Simulation summary

formation of adsorbed fluorine and hydrogen atoms from adsorbed HF on silicon-terminated hexagonal MoSi2(10-11) | optB88-vdW//rev-vdW-DF2 (remark: not checked against measurements) | ΔE_rxn (species adsorbed separately): -1.50 eV
reaction Al(C2H5)(Cp)* → Al(Cp)* + C2H5* on Al-terminated θ-CuAl2(001) | RPBE//rev-vdW-DF2 (remark: a bond is so stretched that an adsorbate may be little more than its pieces; the path may not begin at the reactant's pose) | activation energy (Ea) relative to the adsorbed reactant state: 0.58 eV
CH3NC(CH3)(O)NCH3(a) → CH3NC(CH3)O(a) + CH3N(a) on the ruthenium (0001) surface | harmonic transition-state theory on RPBE//rev-vdW-DF2 | 200 °C forward rate constant, log10(k/s⁻¹): 10.8 | 300 °C forward rate constant, log10(k/s⁻¹): 11.3 | 400 °C forward rate constant, log10(k/s⁻¹): 11.6 | log10 of the site-normalized backward rate constant in s⁻¹ at unit coverages, 300 °C: -7.0
beta-Si3N4, B_{Si}-O_{N} complex, charge -1, spin 1/2, on the N site with 3 Si at a mean 1.74 Å, about C1 symmetry, nucleus: O with 2 Si at 1.63 to 1.64 Å, part of the defect, 2.71 Å from the atom with the most spin | r2SCAN on HSE06 geometries (remark: this charge is never the stable one; in a test radical the isotropic part was over 25% off the all-electron value) | isotropic ¹⁷O hyperfine constant A_iso: -8.14 MHz | b(¹⁷O) in A∥ = a + 2b: -0.60 MHz
ionizing electron–SeO(OH)2 collision producing SeO(OH) + OH⁺ + 2e in the gas phase | PBE0-D3(BJ)//ωB97X-D3(BJ) (remark: not checked against measurements) | thermochemical threshold Eth(0 K): 15.72 eV
α-cristobalite SiO2(101) with 4.9 single silanols per nm², O atom (in C6H21HfN3O4Ta; bonded to Ta and Hf) of the adsorbed product of the step Ta-O-H* + Hf(NMe2)4 → Ta-O-Hf(NMe2)3* + HNMe2 (earlier: TaCl5 binds at O-H and loses Cl as HCl, then H2O replaces the grafted group's Cl with OH, releasing HCl (four times)), coverage 0.61 per nm² | HSE06 ΔSCF on r2SCAN+rVV10 geometries (remark: its lab check passed, but had no case like this; the product may have lower forms) | O 1s core ionization energy (relative to the vacuum level of the surface with no adsorbate, calibrated using one experimental peak): 536.35 eV | O 1s core-level shift with respect to the substrate line: -1.60 eV
B3 AlP, point defect Cu_{Al}, -2 charge state, 1 × 10²⁰ defects per cm³, excluding phonon scattering by free carriers | HSE06 (partly with r2SCAN force constants) + T-matrix and Boltzmann transport (remark: the same calculation in r2SCAN missed its lab check on dopants that give free carriers; the defect's scattering is probably a little low) | lattice thermal conductivity at 300 K with a boundary scattering length of 20 nm: 10.2 W m-1 K-1 | lattice thermal conductivity at 300 K with a boundary scattering length of 100 nm: 19.6 W m-1 K-1 | lattice thermal conductivity at 300 K with a boundary scattering length of 1000 nm: 32.7 W m-1 K-1
N on O's site in amorphous In-Ga-Zn oxide (In:Ga:Zn = 3:1:2), at an O site originally bonded to In at 2.08 Å, In at 2.09 Å, In at 2.12 Å | r²SCAN (remark: a learned potential made the glass; not checked against measurements, and a related check on crystals missed; the RPA puts such levels lower in energy; one site in one model; in a larger cell the conduction band may take its electrons) | charge-state transition level (-/+) under the CBM: 0.41 eV
reaction of adsorbed Mo(NH3)Cl5 to form adsorbed Mo(HCl)(NH2)Cl4 at the molybdenum/nitrogen-terminated (001) face of beta-phase Mo2N | optB88-vdW//rev-vdW-DF2 (remark: this method puts whole depositions too far uphill) | ΔE_rxn (species adsorbed separately): 2.18 eV
tetragonal BaTiO3, point defect Mg_{i} | HSE06 + a hydrogenic model with r2SCAN's band mass (remark: the perfect host is probably unstable at 0 K; a lower state may be missing; the host's gap is unsure; this method missed its lab check) | charge-state transition level (+/2+) referenced to the VBM: 3.37 eV | charge-state transition level (+/2+) under the CBM: 0.00 eV | charge-state transition level (0/+) referenced to the VBM: 3.37 eV | donor ionization energy (0/+): 0.00 eV
CH2C* + O* -> CHC* + OH* on Co (0001) | optB88-vdW//rev-vdW-DF2 (remark: not checked against measurements) | ΔE_rxn (species adsorbed separately): 0.19 eV
bixbyite In2O3, point defect As_{i}, +3 charge state, 1 × 10²⁰ defects per cm³, excluding phonon scattering by free carriers | PBEsol (partly with r2SCAN force constants) + T-matrix and Boltzmann transport (remark: the same calculation in r2SCAN missed its lab check on dopants that give free carriers; the defect's scattering is probably a little low; rough, as an atom is too loosely held to be harmonic) | lattice thermal conductivity κL at 200 K: 6.09 W m-1 K-1 | lattice thermal conductivity κL at 400 K: 4.39 W m-1 K-1 | lattice thermal conductivity κL at 600 K: 3.58 W m-1 K-1
aqueous cleavage of the Si-O bond of Si(C3H7)(OH)2-OSiH3 (a cluster model of a low-k film or a silane's monolayer) by acid hydrolysis with H3O⁺, associative attack at 1 molar etchant, with 3 more water molecules included explicitly | LC-ωPBE-D3(BJ)/SMD//B3LYP-D4 (remark: this method missed its lab check; the change with temperature is unreliable; probably too high, as the hydronium must stay beside the bond) | lg(k/s⁻¹) per bond from Eyring theory at 80 °C and c(etchant) = 1 mol/L: -2.2 | lg(k/s⁻¹) per bond from Eyring theory at 160 °C and c(etchant) = 1 mol/L: -1.3
Al3Sc(111), Al/Sc-terminated: cyclo[CH2CH2CH2CH2CH]* → cyclo[CH2CH2CH2CHCH]* + H* | r2SCAN+rVV10//rev-vdW-DF2 (remark: not checked against measurements) | ΔE_rxn (species adsorbed separately): -0.06 eV
a free-standing (001) film of 2 cation layers cut from monoclinic (P21/c) Hf0.5Zr0.5O2, Hf and Zr in alternate planes, in-plane lattice relaxed, with areas as cut, bare | PBEsol on r2SCAN+rVV10 geometries (remark: not checked against measurements) | energy of the uncleaved crystal above the bulk monoclinic phase (space group P21/c): 0.1 meV per cation
aqueous [B(C2H4NO2)(OH)2], tetrahedral, singlet, ligand bound by 1 amine N and 1 carboxyl O; ligand, in any protonation state: glycinate | ωB97M-V/SMD//B3LYP-D4 with no outer waters | B-O(carboxyl) bond order (Wiberg): 0.65 | ligand amine N–B Wiberg bond order: 0.58 | smallest WBI between B and coordinated OH⁻: 0.88 | WBI_max(B–OH): 0.89
Si(001)/Si4O5N2 interface, Si dangling bond (backed by three Si, a centre of the Pb family) near the interface, 0.9 Å into the Si from interface 1, total charge 0, reaction: Si-H + H′2 → Si-H′ + HH′ | r2SCAN+rVV10 (remark: one path at one site in one model; the same calculation in HSE06 missed its lab check) | initial state (IS) energy with the noninteracting neutral passivated defect and H2 gas molecule as the reference: 0.39 eV | transition state (TS) energy with the non-interacting neutral passivated defect and H2 gas molecule as the reference: 2.42 eV | final-state energy relative to the isolated neutral passivated site and gas-phase H2: 0.50 eV
gas-phase dissociative electron attachment e⁻ + HNEt2 → CH3CHNHCH2CH3 + H⁻, parent molecule: diethylamine | B2GP-PLYP-D3(BJ)//ωB97X-D3(BJ) (remark: not checked against measurements) | thermochemical threshold Eth(0 K): 3.27 eV
gas-phase reaction ZnMe(OPh) → ZnMe + OPh | PBE0-D3(BJ) (remark: not checked against measurements) | enthalpy of bond dissociation at 298 K: 297.6 kJ mol⁻¹ | reaction entropy change at 298 K, 1 bar: 154 J/(mol K)
gas-phase ion-pair formation e⁻ + SnMe3(OAc) → SnMe3⁺ + OAc⁻ + e⁻ | PBE0-D3(BJ)//ωB97X-D3(BJ) (remark: not checked against measurements) | thermochemical threshold Eth(0 K): 7.20 eV
NiSi2 [Fm-3m], free-standing [110] nanowire (d = 0.63 nm), wire stoichiometry Ni3Si6, 9 atoms in the 1D unit cell | r²SCAN (remark: not checked against measurements) | energy per atom relative to the bulk crystal at 0 K: 0.878 eV per atom | excess energy normalized by the nominal surface area at 0 K: 1.69 J/m^2
a-In–Ga–Zn–O with cation ratio In:Ga:Zn = 2:1:1, O atom (bonded to 1 In, 1 Ga and 1 Zn; 2.94 Å from the defect) at an O vacancy holding one H (charge -1; as H on metal; the missing O was bonded to 2 In and 2 Zn; nearest metals Zn at 1.5 Å, Zn at 2.1 Å, In at 2.5 Å, In at 2.5 Å and In at 2.9 Å) | r²SCAN (remark: not checked against measurements; a learned potential made the glass; it may ionize in a larger cell; metals trap two of the electrons, and in HSE06 such forms are almost never as stable as charge +1; includes a lasting rearrangement of the glass; without the cell's charged background, about 0.2 eV higher per unit of positive charge; with the core hole its sign may differ) | O 1s BE shift (initial state only) vs. mean O BE of the defect-free film: -0.25 eV | initial-state O 1s core-level shift (CLS) from the same atom's binding energy in the pristine structure: -0.11 eV
the aqueous cleavage of the Ge-O bond of Ge(OH)2F-OSiH3 (a cluster model of SiGe's oxide) by HCl, 3 further explicit waters, etchant at 1 mol/L, its parts already together, associative path | ωB97M-V/C-PCM//B3LYP-D4 (remark: this method missed its lab check) | largest free energy barrier at 25 °C measured from the reactants or any preceding minimum: 24.7 kJ mol⁻¹ | base-10 logarithm of the per-bond Eyring rate in s⁻¹ at 25 °C and a pre-associated etchant concentration of 1 mol L⁻¹: 8.5
clean TiN(100), N atom (in C6H18N3Sn; bonded to 2 C and Sn) of reacted Sn(NMe2)4 (split into C6H18N3Sn (on Ti) and C2H6N (on Ti)), coverage 0.86 × 10¹⁴ cm⁻² | r2SCAN+rVV10 (remark: other products may be lower) | minimum bond distance r_min(N–C): 1.44 Å | max. N-C bond distance: 1.45 Å | N-Sn bond distance: 2.07 Å | height along the surface normal, measured from the adsorbate-free slab's topmost heavy atom: 4.6 Å
*CCHCHCHC(C)O → *CCHCHCC(C)O + *H over Ir(211) | non-spin-polarized r2SCAN+rVV10//rev-vdW-DF2 in VASP (remark: the same calculation in rev-vdW-DF2 missed its lab check; these minima needn't be the lowest) | ETS − E_min, with min the local minimum just before the transition state: 0.550 eV | ETS − E(local minimum just after the TS): 0.826 eV
gas-phase fragmentation of the HOI⁻ anion to I⁻ and neutral OH | ωB97M-V//ωB97X-D3(BJ) (remark: not checked against measurements) | fragmentation energy at 0 K: 0.62 eV
adsorbed SiCl3F on the Si termination of C49-TiSi2(021) (indexed with a < c < b) | detailed balance with unit sticking on r2SCAN+rVV10//rev-vdW-DF2 (remark: the same calculation in rev-vdW-DF2 missed its lab check on binding energies) | log10(kd/s⁻¹) for desorption at 200 °C: 13.0 | log10(kd/s⁻¹) for desorption at 300 °C: 13.4 | log10(kd/s⁻¹) for desorption at 400 °C: 13.7
AlN(0001) with 0.75 ML NH2 + 0.25 ML NH3 on the surface Al atoms, reaction N-H* + HfCpCl3 → N-Hf(C5H5)Cl2* + HCl (HfCpCl3 = trichloro(cyclopentadienyl)hafnium), lateral cell area: 1.00 nm² | rev-vdW-DF2//r2SCAN+rVV10 (remark: not checked against measurements; the polar slab has an unscreened field) | ΔEr for non-interacting reactants going to non-interacting products: 0.30 eV
hydroxylated α-Al2O3(0001) slab bearing 15.3 bridging OH per square nanometer of surface, gain peak (mostly the antisymmetric deformation of CH3 bonded to Si) in the infrared difference spectrum (after less before, reacting groups only, field normal to the surface, 20 cm-1 line width) of the step O-H* + SiMe3(NMe2) → O-SiMe3* + HNMe2, lateral cell size 1.4 nm² | r2SCAN+rVV10 (remark: not checked against measurements; the product may have lower forms) | IR intensity increase ΔI per cell, as one line of the same peak height: 5.6 km/mol
polar orthorhombic (Pca21) HfO2 with Ca on 3.12% of the cation sites and compensating vacancies on 1.56% of the O sites, stress-free, one quasi-random Hf31CaO63 cell, single domain, axis 1 the long one and 3 along the polarization as counted from fluorite | r2SCAN+rVV10 | frozen-ion piezoelectric stress coefficient e33: 0.58 C/m² | e33 (internal-strain contribution): -1.88 C/m² | unrelaxed-ion elastic constant C33: 444 GPa
Si [Fd-3m], slip by 1/2[1-10] on the (111) plane, shuffle-set slip, 10×10²⁰ conduction electrons per cubic centimeter | PBEsol on r2SCAN geometries (remark: not checked against measurements) | unstable stacking-fault energy, also relaxed sideways: 1221 mJ/m²
a-In–Ga–Zn–O with cation ratio In:Ga:Zn = 3:1:1, In atom (bonded to 6 O; 2.83 Å from the defect) at interstitial H (charge +1; as a hydroxyl; nearest metals In at 2.6 Å, In at 2.7 Å, In at 2.8 Å, Ga at 2.8 Å and In at 3.0 Å) | HSE06 on r2SCAN geometries (remark: such values missed their lab check, which had only other elements; a learned potential made the glass) | ¹¹⁵In NMR quadrupolar coupling parameter C_Q: -318 MHz